DFT results

When Ti₂PbBaO₆ [Fm-3m] is calculated with GGA-PBE, the conduction-band effective mass is 0.60 m_0.